Crystal	Symmetry	Case	Functional	Result
Ba2LaRuO6	R-3	-1.6% uniaxial strain along [1-100]	HSE06	c-axis lattice parameter 14.86 angstrom; crystal density 6.544 g cm⁻³; mean distance to the closest neighbouring atom 2.152 angstrom; smallest first-neighbour distance of oxygen 1.949 angstrom; longest O–neighbour distance in the first coordination sphere 1.951 angstrom; average transverse strain 0.754 %
hexagonal Mn₆NiBi₂	P6̄2m, #189	-1% (101̄0) biaxial strain	r2SCAN	c-axis lattice parameter 3.406 angstrom; crystal density 8.031 g cm⁻³; mean distance to the closest neighbouring atom 2.591 angstrom; smallest first-neighbour distance of manganese 2.460 angstrom; longest Mn–neighbour distance in the first coordination sphere 2.550 angstrom; (101̄0) out-of-plane strain 1.151 %